Formula, Symmetry, Case, Method, Remark, Result
Ga3 In2 N8 Y3, "Cm, #8", -, DFT (PBEsol), -, highest zone-centre vibration of the computed cell 606.5 cm⁻¹; hole mass (harmonic mean over directions) 1.385 m_e
Co2 Fe1 P2 W1, "Pmn2_1, #31", -, DFT (PBEsol), -, density of states within about 0.4 eV of the Fermi level 0.762 states/eV per atom; spin polarisation near the Fermi level -9.24 %; largest spin moment on one atom 1.782 μB
Cr1 Nb1 Se4, "P2/m, #10", "two-dimensional structure, 1-layer slab", DFT (PBE), -, work function 5.23 eV
ordered CuBr0.75Cl0.25, "P-43m, #215", -, DFT-LDA, -, bulk modulus 64 GPa
ordered Bi2Se1.5Te1.5, "Cm, #8", -, HSE06 hybrid DFT, -, calculated widest gap near the Fermi level 0.499 eV; calculated gap between filled and empty levels 0.499 eV
Ga1 N4 Sc1 Y2, "R3m, #160", "(11-20) facet, 4.9-Å-thick slab", DFT (PBE), doubtful: it includes the strain energy of another functional's geometry, surface energy 2.13 J/m2
PbSnSeTe, R3m, "(11-20) surface, 6.6 Å film", HSEsol, -, ionization energy 4.67 eV
Mo3 S4 Se1 Te1, "Cm, #8", "two-dimensional structure, 2 layers thick", DFT (PBEsol), doubtful, electron affinity 3.90 eV
Al1 Ga2 In1 P4, "Cm, #8", "(010) facet, 7.8-Å-thick slab", DFT (PBEsol), -, electron affinity 3.88 eV
In2CS, R3m, -, DFT (PBEsol), -, lowest optical phonon at the zone centre (negative if imaginary) 65.92 cm⁻¹
Cd1 Mg2 O3, "I4/mmm, #139", "(110) facet, 8.9-Å-thick slab", PBE0@PBE, -, ionization energy 6.15 eV
rutile-type ZrO2, "P4_2/mnm, #136", "(001) facet, 4.9-Å-thick slab", LAK, -, ionization energy 4.98 eV